Simulation summary

[r²SCAN] Mo3Nb2Ta [P2/m, No. 10]: minimum first-shell distance around Mo = 2.758 Å, longest Mo–X distance (X = first-shell neighbor) = 2.822 Å
[r²SCAN] Mo5Nb2 [C2/m, No. 12]: minimum first-shell distance around Mo = 2.715 Å, longest Mo–X distance (X = first-shell neighbor) = 2.790 Å
[r²SCAN] Mo6Nb2Ta [C2/m, No. 12]: minimum first-shell distance around Mo = 2.742 Å, longest Mo–X distance (X = first-shell neighbor) = 2.787 Å
[r²SCAN] IrMo8Nb4Rh3 [Cm, No. 8]: minimum first-shell distance around Mo = 2.500 Å, longest Mo–X distance (X = first-shell neighbor) = 3.167 Å